DFT results

Crystal & Symmetry & System & Theory & Electron work function [eV] \\
\hline
MnPdGe(10-10) surface & P-62m, no. 189 & 10.2 Å thick & DFT-PBEsol & 4.6 \\
TiMoSe4 & - & sheet & DFT (LDA) & 5.8 \\
Lu2Pd2In(100) surface & P4/mbm, no. 127 & 7.6 Å thick & DFT-r2SCAN & 3.4 \\
CrPtTe2(11-20) surface & P-3m1, no. 164 & 6.2 Å thick & DFT-PBEsol & 4.6 \\